Simulation summary

[PBEsol+DMFT] Nb3Ni (Pm-3n): largest lasting moment of a d shell in the paramagnet = 0.108 μB, largest instantaneous moment of a d shell = 1.744 μB, mass enhancement of the quasiparticles = 1.206
[HSE06+D3(BJ)] ZrTiSnS6 (R3), sheet, 2 layers (remark: doubtful: the cells may differ in a second way, such as a distortion that only some of them made, so their differences needn't come from the stated change): ionization energy = 7.15 eV
[HSEsol] La6In2CO (No. 225), N replacing C (N_C), 1 in 4: density of states within about 0.4 eV of the Fermi level = 0.400 states/eV per atom
[DFT-HSE06] LaNiO3 (R-3c), Ca substituting for La, 1 in 8 (remark: doubtful: it includes the strain energy of another functional's geometry): substitution energy = 3.40 eV
[DFT-HSE06] MnNi2Al3, thin (110)-oriented layer, about 8 Å thick, with In for the outermost Al: work function = 4.27 eV
[DFT-r2SCAN] RaCd2Sb2 (P-3m1), In substituting for Cd, 1 in 12: lattice constant a = 4.894 Å, lattice constant c = 8.290 Å, mean distance from the doped site to its 4 nearest neighbours = 2.944 Å, change in volume per atom = 0.963 %
[DFT-HSE06] GaGe2Bi(110) surface (No. 122), 6.4 Å film (remark: doubtful): density of states within about 0.2 eV of the Fermi level = 0.217 states/eV per atom
[WC] La3P2 (R-3m), (11-20) surface, 8.3 Å film: work function = 2.12 eV
[MVS] neodymium oxide bromide (NdOBr) (No. 129): net magnetic moment = 1.00 μB/atom
[PET-OMat-S (machine-learned potential)] ordered Mg0.5Zn0.5La (No. 225), neutral Mg vacancy defect (Vac_Mg), 32-atom cell, from the pure elements: formation energy = 0.59 eV
[DFT (LDA)] IrNi5(10-10) surface (No. 189), 3.8 Å film: net magnetic moment = 0.59 μB/atom
[DD-r2SCANH] ZnSnO3 (R-3c): onset of strong absorption (10 per μm) = 4.945 eV, reflectance at 589 nm = 9.627 %, refractive index at 589 nm = 1.900, extinction coefficient at 589 nm = 0.000, refractive index at 193 nm = 2.070, extinction coefficient at 193 nm = 0.305